DFT results

rutile GeO2 [P42/mnm], Al on Ge's site, charge -1, no free-carrier scattering, 1e20 defects/cm³; HSE06 (partly with r2SCAN force constants) + T-matrix and Boltzmann transport (remark: the same calculation in r2SCAN missed its lab check on dopants that give free carriers; the defect's scattering is probably a little low); mean defect-induced phonon scattering rate at 1.5 THz: 0.081 ns⁻¹; mean defect-induced phonon scattering rate at 2 THz: 0.23 ns⁻¹; mean defect-induced phonon scattering rate at 3 THz: 1.1 ns⁻¹; mean defect-induced phonon scattering rate at 4 THz: 4.2 ns⁻¹; mean defect-induced phonon scattering rate at 6 THz: 40 ns⁻¹; mean defect-induced phonon scattering rate at 8 THz: 64 ns⁻¹
3C-SiC [F-43m, no. 216], Cr substitutional on Si (Cr_Si), charge +2, no free-carrier scattering, 1e20 defects/cm³; r2SCAN + T-matrix and Boltzmann transport (remark: this method missed its lab check on dopants that give free carriers; the defect's scattering is probably a little low); mean defect-induced phonon scattering rate at 2 THz: 0.17 ns⁻¹; mean defect-induced phonon scattering rate at 3 THz: 0.92 ns⁻¹; mean defect-induced phonon scattering rate at 4 THz: 3.2 ns⁻¹; mean defect-induced phonon scattering rate at 6 THz: 27 ns⁻¹; mean defect-induced phonon scattering rate at 8 THz: 130 ns⁻¹; mean defect-induced phonon scattering rate at 12 THz: 93 ns⁻¹
wurtzite ZnO [P63mc], Sc on Zn's site, charge +1, no free-carrier scattering, 1e20 defects/cm³; HSE06 (partly with r2SCAN force constants) + T-matrix and Boltzmann transport (remark: the same calculation in r2SCAN missed its lab check on dopants that give free carriers; the defect's scattering is probably a little low); mean defect-induced phonon scattering rate at 1.5 THz: 1.2 ns⁻¹; mean defect-induced phonon scattering rate at 2 THz: 3.2 ns⁻¹; mean defect-induced phonon scattering rate at 3 THz: 19 ns⁻¹; mean defect-induced phonon scattering rate at 4 THz: 14 ns⁻¹
baddeleyite (ZrO2), Mg substitutional on Zr (Mg_Zr), charge -2, no free-carrier scattering, 1e20 defects/cm³; r2SCAN + T-matrix and Boltzmann transport (remark: this method missed its lab check on dopants that give free carriers; the defect's scattering is probably a little low; the host's anharmonic force constants fit less well than usual); mean defect-induced phonon scattering rate at 1.5 THz: 4.3 ns⁻¹; mean defect-induced phonon scattering rate at 2 THz: 15 ns⁻¹; mean defect-induced phonon scattering rate at 3 THz: 73 ns⁻¹; mean defect-induced phonon scattering rate at 4 THz: 78 ns⁻¹; mean defect-induced phonon scattering rate at 6 THz: 100 ns⁻¹; mean defect-induced phonon scattering rate at 8 THz: 97 ns⁻¹
wurtzite AlN, Ti substitutional on Al (Ti_Al), neutral, 1 unpaired electron, 1e20 defects/cm³; r2SCAN + T-matrix and Boltzmann transport (remark: this method missed its lab check; leaves out scattering by the defect's spin or reorientation); mean defect-induced phonon scattering rate at 2 THz: 0.84 ns⁻¹; mean defect-induced phonon scattering rate at 3 THz: 7.9 ns⁻¹; mean defect-induced phonon scattering rate at 4 THz: 120 ns⁻¹; mean defect-induced phonon scattering rate at 6 THz: 110 ns⁻¹; mean defect-induced phonon scattering rate at 8 THz: 78 ns⁻¹; mean defect-induced phonon scattering rate at 12 THz: 63 ns⁻¹
zinc-blende BP, interstitial Si atom (Si_i), charge +2, no free-carrier scattering, 1e20 defects/cm³; r2SCAN + T-matrix and Boltzmann transport (remark: this method missed its lab check on dopants that give free carriers); mean defect-induced phonon scattering rate at 1.5 THz: 0.10 ns⁻¹; mean defect-induced phonon scattering rate at 2 THz: 0.35 ns⁻¹; mean defect-induced phonon scattering rate at 3 THz: 2.2 ns⁻¹; mean defect-induced phonon scattering rate at 4 THz: 10 ns⁻¹; mean defect-induced phonon scattering rate at 6 THz: 230 ns⁻¹; mean defect-induced phonon scattering rate at 8 THz: 140 ns⁻¹
c-Si, I substitutional (I_Si), charge +1, no free-carrier scattering, 1e20 defects/cm³; HSE06 (partly with r2SCAN force constants) + T-matrix and Boltzmann transport (remark: the same calculation in r2SCAN missed its lab check on dopants that give free carriers; rough, as its electronic state depends on the k-points); mean defect-induced phonon scattering rate at 1 THz: 1.0 ns⁻¹; mean defect-induced phonon scattering rate at 1.5 THz: 10 ns⁻¹; mean defect-induced phonon scattering rate at 2 THz: 400 ns⁻¹; mean defect-induced phonon scattering rate at 3 THz: 95 ns⁻¹; mean defect-induced phonon scattering rate at 4 THz: 180 ns⁻¹; mean defect-induced phonon scattering rate at 6 THz: 130 ns⁻¹
BN [F-43m], Be on B's site, charge -1, no free-carrier scattering, 1e20 defects/cm³; HSE06 (partly with r2SCAN force constants) + T-matrix and Boltzmann transport (remark: the same calculation in r2SCAN missed its lab check on dopants that give free carriers; the defect's scattering is probably a little low); mean defect-induced phonon scattering rate at 3 THz: 0.013 ns⁻¹; mean defect-induced phonon scattering rate at 4 THz: 0.043 ns⁻¹; mean defect-induced phonon scattering rate at 6 THz: 0.23 ns⁻¹; mean defect-induced phonon scattering rate at 8 THz: 0.79 ns⁻¹; mean defect-induced phonon scattering rate at 12 THz: 5.7 ns⁻¹; mean defect-induced phonon scattering rate at 16 THz: 27 ns⁻¹